Relaxed structures from a DFT study of these cases:
- Ta in place of one Si atom in the top plane of the Si/Ti-terminated C54-TiSi2(131) surface; axes a < b < c
- Ta in place of one Si atom 0.5 Å below the Si/Ti-terminated C54-TiSi2(131) surface; axes a < b < c
- Ta in place of one Si atom 2.8 Å below the Si/Ti-terminated C54-TiSi2(131) surface; axes a < b < c
- Ta in place of one Si atom 4.6 Å below the Si/Ti-terminated C54-TiSi2(131) surface; axes a < b < c

They can include metastable forms, forms that only their symmetry keeps from distorting, and reference structures, such as a clean host or a free molecule. Many lattices were held, and may come from another functional. Learned potentials proposed many of the starting structures, and made any amorphous part.

A slab (39 Si, 1 Ta and 20 Ti atoms), relaxed in rev-vdW-DF2 with the first 18 atoms held:
60
Lattice="8.3057 0 0 -4.139 8.8658 0 0 0 23.3" pbc="T T F"
Si -1.577 3.965 5.5
Si 1.216 3.954 5.54
Ti 3.972 3.96 5.52
Ti -2.25 8.393 5.52
Si 0.507 8.398 5.5
Si 3.299 8.387 5.54
Si 0.493 1.588 6.075
Si 3.285 1.577 6.115
Ti 6.042 1.582 6.095
Ti -0.18 6.015 6.095
Si 2.576 6.021 6.075
Si 5.368 6.01 6.115
Ti -0.194 3.316 7.821
Si 2.562 3.321 7.801
Si 5.355 3.31 7.841
Si -0.868 7.743 7.841
Ti 1.889 7.749 7.821
Si 4.646 7.754 7.801
Si 4.606 0.956 8.319
Si -1.615 5.388 8.329
Ti 1.863 0.942 8.363
Si 7.422 0.934 8.368
Si 1.202 5.363 8.384
Ti 3.949 5.373 8.37
Si 1.186 2.667 10.132
Ti 3.957 2.678 10.101
Si 6.718 2.665 10.086
Ti -2.26 7.102 10.129
Si 0.49 7.097 10.083
Si 3.269 7.094 10.139
Si 0.454 0.306 10.637
Si 3.28 0.301 10.688
Ti 6.007 0.288 10.682
Ti -0.211 4.736 10.706
Si 2.548 4.739 10.679
Si 5.344 4.724 10.693
Si 2.537 2.059 12.348
Ti -0.192 2.009 12.449
Si 5.356 2.017 12.424
Si 4.598 6.456 12.373
Ti 1.864 6.448 12.456
Si -0.907 6.458 12.505
Ti -2.339 8.541 12.897
Si 0.443 8.525 12.945
Si -1.609 4.053 12.956
Ti 3.929 4.088 12.984
Si 1.185 4.067 13.072
Si 3.29 8.483 13.066
Si 6.595 1.431 14.633
Ti 3.957 1.462 14.618
Ti -2.331 5.748 14.639
Si 3.262 5.802 14.739
Si 1.293 1.334 14.784
Si 0.399 5.8 14.779
Ta -1.058 7.944 15.169
Ti 1.845 7.892 15.233
Ti -0.261 3.387 15.259
Si 2.498 3.495 15.284
Si 5.248 3.497 15.315
Si 4.579 7.86 15.369

A slab (39 Si, 1 Ta and 20 Ti atoms), relaxed in rev-vdW-DF2 with the first 18 atoms held:
60
Lattice="8.3057 0 0 -4.139 8.8658 0 0 0 23.3" pbc="T T F"
Si -1.577 3.965 5.5
Si 1.216 3.954 5.54
Ti 3.972 3.96 5.52
Ti -2.25 8.393 5.52
Si 0.507 8.398 5.5
Si 3.299 8.387 5.54
Si 0.493 1.588 6.075
Si 3.285 1.577 6.115
Ti 6.042 1.582 6.095
Ti -0.18 6.015 6.095
Si 2.576 6.021 6.075
Si 5.368 6.01 6.115
Ti -0.194 3.316 7.821
Si 2.562 3.321 7.801
Si 5.355 3.31 7.841
Si -0.868 7.743 7.841
Ti 1.889 7.749 7.821
Si 4.646 7.754 7.801
Si 4.61 0.96 8.327
Si -1.618 5.39 8.313
Ti 1.866 0.94 8.364
Si 7.426 0.932 8.384
Si 1.202 5.364 8.387
Ti 3.945 5.373 8.369
Si 1.202 2.658 10.141
Ti 3.943 2.679 10.114
Si 6.699 2.666 10.075
Ti -2.262 7.102 10.108
Si 0.496 7.104 10.1
Si 3.271 7.089 10.142
Si 0.463 0.29 10.646
Si 3.263 0.305 10.699
Ti 6.029 0.292 10.712
Ti -0.207 4.715 10.668
Si 2.535 4.742 10.678
Si 5.329 4.729 10.67
Ti -0.254 2.051 12.361
Si -0.86 6.414 12.429
Si 4.628 6.45 12.391
Si 2.478 2.029 12.462
Si 5.319 2.004 12.458
Ti 1.907 6.477 12.491
Si -1.661 4.066 12.912
Ti -2.281 8.476 12.925
Ti 3.903 4.095 12.973
Si 0.437 8.506 12.952
Si 1.161 4.058 13.094
Si 3.355 8.538 13.112
Ti -2.241 5.756 14.626
Ti 3.936 1.406 14.657
Si 0.361 5.932 14.651
Ta 0.955 1.257 14.804
Si 6.573 1.505 14.778
Si 3.282 5.765 14.801
Ti 1.826 7.918 15.213
Si 2.45 3.429 15.29
Si 5.176 3.53 15.3
Ti -0.388 3.608 15.261
Si -1.107 8.05 15.296
Si 4.711 7.693 15.402

A slab (39 Si, 1 Ta and 20 Ti atoms), relaxed in rev-vdW-DF2 with the first 18 atoms held:
60
Lattice="8.3057 0 0 -4.139 8.8658 0 0 0 23.3" pbc="T T F"
Si -1.577 3.965 5.5
Si 1.216 3.954 5.54
Ti 3.972 3.96 5.52
Ti -2.25 8.393 5.52
Si 0.507 8.398 5.5
Si 3.299 8.387 5.54
Si 0.493 1.588 6.075
Si 3.285 1.577 6.115
Ti 6.042 1.582 6.095
Ti -0.18 6.015 6.095
Si 2.576 6.021 6.075
Si 5.368 6.01 6.115
Ti -0.194 3.316 7.821
Si 2.562 3.321 7.801
Si 5.355 3.31 7.841
Si -0.868 7.743 7.841
Ti 1.889 7.749 7.821
Si 4.646 7.754 7.801
Si 4.611 0.944 8.312
Si -1.626 5.394 8.318
Ti 1.871 0.943 8.383
Si 7.43 0.929 8.388
Si 1.196 5.359 8.386
Ti 3.953 5.365 8.382
Ti 3.887 2.723 10.029
Si 6.692 2.644 10.079
Ti -2.251 7.111 10.135
Si 0.483 7.09 10.105
Si 3.297 7.078 10.137
Si 1.17 2.68 10.155
Ti 6.056 0.228 10.657
Si 0.469 0.317 10.659
Si 3.318 0.337 10.737
Ti -0.241 4.744 10.701
Si 2.503 4.777 10.682
Si 5.312 4.715 10.768
Ta 5.238 2.143 12.318
Ti -0.173 2.094 12.441
Si 2.53 2.154 12.421
Si 4.644 6.562 12.404
Si -0.879 6.496 12.479
Ti 1.875 6.494 12.471
Si -1.586 4.188 13.032
Si 0.461 8.53 13.002
Ti -2.3 8.598 12.987
Si 3.253 8.576 13.041
Si 1.173 4.15 13.131
Ti 3.869 4.28 13.085
Si 6.576 1.503 14.613
Ti 3.916 1.441 14.684
Si 1.229 1.473 14.748
Ti -2.307 5.934 14.707
Si 0.347 5.941 14.769
Si 3.263 5.975 14.79
Si 5.319 3.525 15.181
Ti -0.261 3.504 15.301
Si 2.45 3.568 15.317
Si -3.709 8.043 15.277
Si -0.98 8.025 15.313
Ti 1.805 7.971 15.279

A slab (39 Si, 1 Ta and 20 Ti atoms), relaxed in rev-vdW-DF2 with the first 18 atoms held:
60
Lattice="8.3057 0 0 -4.139 8.8658 0 0 0 23.3" pbc="T T F"
Si -1.577 3.965 5.5
Si 1.216 3.954 5.54
Ti 3.972 3.96 5.52
Ti -2.25 8.393 5.52
Si 0.507 8.398 5.5
Si 3.299 8.387 5.54
Si 0.493 1.588 6.075
Si 3.285 1.577 6.115
Ti 6.042 1.582 6.095
Ti -0.18 6.015 6.095
Si 2.576 6.021 6.075
Si 5.368 6.01 6.115
Ti -0.194 3.316 7.821
Si 2.562 3.321 7.801
Si 5.355 3.31 7.841
Si -0.868 7.743 7.841
Ti 1.889 7.749 7.821
Si 4.646 7.754 7.801
Ti 1.858 0.942 8.345
Si 4.611 0.961 8.331
Si -1.624 5.379 8.306
Ti 3.945 5.374 8.342
Si 7.407 0.948 8.415
Si 1.204 5.364 8.373
Si 1.205 2.661 10.123
Ti 3.971 2.662 10.138
Ti -2.282 7.099 10.076
Si 0.467 7.1 10.081
Si 3.264 7.086 10.119
Si 6.658 2.653 10.244
Si 0.458 0.287 10.63
Ti -0.203 4.732 10.642
Si 3.236 0.3 10.677
Ti 5.996 0.256 10.69
Si 2.556 4.723 10.669
Si 5.326 4.73 10.662
Si 4.575 6.5 12.332
Ti -0.056 2.037 12.405
Si 2.702 1.998 12.426
Si -0.956 6.445 12.39
Ti 1.825 6.461 12.402
Si -1.58 4.128 12.841
Ta 5.619 1.841 12.996
Si 1.218 4.106 13.03
Ti 3.929 4.152 13.017
Ti -2.385 8.53 12.955
Si 0.277 8.456 12.969
Si 3.225 8.56 13.078
Ti -2.405 5.787 14.597
Si 0.269 5.832 14.651
Si 3.159 5.876 14.693
Si 1.106 1.349 14.788
Ti 3.799 1.282 14.875
Ti -0.39 3.4 15.081
Ti 1.665 7.913 15.144
Si 2.392 3.491 15.19
Si 4.493 7.902 15.239
Si 5.212 3.403 15.276
Si -1.11 7.824 15.284
Si 6.503 1.395 15.558

A slab (39 Si, 1 Ta and 20 Ti atoms), relaxed in rev-vdW-DF2 with the first 18 atoms held:
60
Lattice="8.3057 0 0 -4.139 8.8658 0 0 0 23.3" pbc="T T F"
Si -1.577 3.965 5.5
Si 1.216 3.954 5.54
Ti 3.972 3.96 5.52
Ti -2.25 8.393 5.52
Si 0.507 8.398 5.5
Si 3.299 8.387 5.54
Si 0.493 1.588 6.075
Si 3.285 1.577 6.115
Ti 6.042 1.582 6.095
Ti -0.18 6.015 6.095
Si 2.576 6.021 6.075
Si 5.368 6.01 6.115
Ti -0.194 3.316 7.821
Si 2.562 3.321 7.801
Si 5.355 3.31 7.841
Si -0.868 7.743 7.841
Ti 1.889 7.749 7.821
Si 4.646 7.754 7.801
Si 4.631 0.938 8.312
Si -1.606 5.423 8.331
Ti 3.904 5.392 8.28
Ti 1.867 0.936 8.372
Si 7.422 0.927 8.391
Si 1.187 5.363 8.397
Si 1.177 2.635 10.13
Ti 3.934 2.587 10.092
Si 6.748 2.601 10.128
Si 0.483 7.107 10.084
Si 3.327 7.053 10.138
Ti -2.237 7.191 10.114
Ta 5.281 4.759 10.552
Ti 6.036 0.244 10.705
Si 0.466 0.315 10.712
Si 3.28 0.291 10.73
Ti -0.168 4.708 10.682
Si 2.547 4.692 10.669
Si 5.341 2.033 12.417
Si 2.546 2.058 12.402
Si -0.916 6.456 12.424
Ti 1.863 6.485 12.426
Si 4.64 6.529 12.434
Ti -0.199 2.039 12.482
Si -1.671 4.101 12.909
Si 1.209 4.09 13.047
Ti 3.912 4.134 12.999
Si 0.448 8.516 12.971
Ti -2.284 8.572 13.014
Si 3.295 8.507 13.083
Ti 3.938 1.412 14.66
Si 6.566 1.458 14.685
Ti -2.276 5.85 14.675
Si 0.369 5.897 14.682
Si 3.303 5.901 14.699
Si 1.225 1.433 14.758
Ti -0.284 3.478 15.197
Si 2.538 3.533 15.239
Ti 1.806 7.91 15.241
Si 5.262 3.532 15.285
Si -3.681 7.969 15.315
Si -0.963 7.965 15.3
